DFT results

Q: What does r2SCAN+rVV10 give for triclinic CuHgH2F8 (No. 2)?
A: The E_f is -1.46 eV per atom.

Task: estimate the r2SCAN+rVV10 result for tetragonal CsKCaBr4 (No. 107).
Answer: E_f -2.12 eV per atom